Computed values

## a-SiO2 surface, OH coverage 4.1 nm⁻², etch step (*O)2Si(OH)2 + HF(g) → (*O)2SiF(OH) + H2O(g) (HF replacing OH, with a neighbouring group of the surface as the proton's relay), at a site where one Si atom starts bonded to O at 1.60, O at 1.63, O at 1.64, O at 1.64 Å, 1.45 nm² cell
RPBE//r²SCAN+rVV10 results
remark: r2SCAN+rVV10 missed its lab check on barriers; one patch of a glass that a learned potential made; one site of one small amorphous model; the surface is metastable, as it has a lower form
activation barrier relative to the adsorbed state: 1.06 eV
energy of the TS referenced to the separated reactants: 0.59 eV
reverse activation energy from the adsorbed products: 0.42 eV